Simulation summary

- polar orthorhombic ZrO2 (space group Pca2_1) with 3.12% of the cations replaced by Ba and 3.12% by W, no applied stress, random alloy modelled by one Zr30BaWO64 SQS, single-domain, axis convention: 1 the longest axis, 3 parallel to P on the fluorite-referenced branch: r2SCAN+rVV10 (remark: not checked against measurements) C11 308 GPa, C22 360 GPa, C33 334 GPa, C23 123 GPa, C13 86 GPa, C12 124 GPa
- polar orthorhombic HfO2 (space group 29) with cation-site Tm at 6.25% and compensating O vacancies on 1.56% of the O sublattice, no applied stress, random alloy modelled by one Hf30Tm2O63 SQS, single-domain, axis convention: 1 the longest axis, 3 parallel to P on the fluorite-referenced branch: r2SCAN (remark: not checked against measurements) C11 370 GPa, C22 398 GPa, C33 397 GPa, C23 130 GPa, C13 111 GPa, C12 145 GPa
- polar orthorhombic HfO2 (space group Pca2_1) with 3.12% of the cations replaced by Sr and 6.25% by Ta, no applied stress, random alloy modelled by one Hf29Ta2SrO64 SQS, single-domain, axis convention: 1 the longest axis, 3 parallel to P on the fluorite-referenced branch: LDA (remark: not checked against measurements) C11 413 GPa, C22 406 GPa, C33 385 GPa, C23 138 GPa, C13 131 GPa, C12 168 GPa
- wurtzite GaN with 16.7% Mg and 16.7% Hf on the cation sublattice, single-domain (0001) epitaxial film, 0% biaxial strain, alloy modeled by one Ga32Mg8Hf8N48 SQS: r2SCAN+rVV10 (remark: not checked against measurements) C11 288 GPa, C12 133 GPa, C13 113 GPa, C33 253 GPa, C44 79 GPa
- polar orthorhombic Hf0.5Zr0.5O2 (space group 29) with cation-site Pr at 12.5% and compensating O vacancies on 3.12% of the O sublattice, no applied stress, random alloy modelled by one Hf14Zr14Pr4O62 SQS, single-domain, axis convention: 1 the longest axis, 3 parallel to P on the fluorite-referenced branch: r2SCAN (remark: not checked against measurements) C11 297 GPa, C22 354 GPa, C33 358 GPa, C23 127 GPa, C13 104 GPa, C12 130 GPa
- polar orthorhombic ZrO2 (space group 29) with cation-site Pr at 12.5% and compensating O vacancies on 3.12% of the O sublattice, no applied stress, random alloy modelled by one Zr28Pr4O62 SQS, single-domain, axis convention: 1 the longest axis, 3 parallel to P on the fluorite-referenced branch: HSE06 (remark: not checked against measurements; the polar phase is strongly distorted) C11 279 GPa, C22 386 GPa, C33 370 GPa, C23 128 GPa, C13 80 GPa, C12 108 GPa